First-principles data

According to TASK on r2SCAN geometries, Zn2SnO4 (P4122), with 6.25% of Zn replaced by W (1.5 × 10^21 cm^-3) (neutral dopant in a periodic supercell, site coordinated by 6 O, undoped r2SCAN lattice parameters, site symmetry 2, without SOC) (remark: not checked against measurements; one dopant per cell can't show mixed charge states) has a number of free electrons per dopant atom of 1.